diamond (carbon), point defect Sr_C, charge state +1, 3 unpaired electrons, free-carrier scattering neglected, defect concentration 1 × 10²⁰ cm⁻³
functional: r2SCAN + T-matrix and Boltzmann transport
remark: this method missed its lab check on dopants that give free carriers; leaves out scattering by the defect's spin or reorientation
mean phonon scattering rate at 4 THz due solely to defect-induced IFC changes: 2.6 ns⁻¹
mean phonon scattering rate at 6 THz due solely to defect-induced IFC changes: 23 ns⁻¹
mean phonon scattering rate at 8 THz due solely to defect-induced IFC changes: 330 ns⁻¹
mean phonon scattering rate at 12 THz due solely to defect-induced IFC changes: 240 ns⁻¹
mean phonon scattering rate at 16 THz due solely to defect-induced IFC changes: 180 ns⁻¹
mean phonon scattering rate at 24 THz due solely to defect-induced IFC changes: 140 ns⁻¹

4H-silicon carbide (P6₃mc, hexagonal), point defect Auᵢ, 4H polytype, +1 charge state, defect concentration 1×10²⁰ cm⁻³, free-carrier scattering neglected
functional: r2SCAN + T-matrix and Boltzmann transport
remark: this method missed its lab check on dopants that give free carriers; the defect's scattering is probably a little low; rough, as a distortion around the defect is nearly unstable; its structure depends on the supercell's size
mean phonon scattering rate at 2 THz due solely to defect-induced IFC changes: 54 ns⁻¹
mean phonon scattering rate at 3 THz due solely to defect-induced IFC changes: 86 ns⁻¹
mean phonon scattering rate at 4 THz due solely to defect-induced IFC changes: 23 ns⁻¹
mean phonon scattering rate at 6 THz due solely to defect-induced IFC changes: 60 ns⁻¹
mean phonon scattering rate at 8 THz due solely to defect-induced IFC changes: 130 ns⁻¹
mean phonon scattering rate at 12 THz due solely to defect-induced IFC changes: 140 ns⁻¹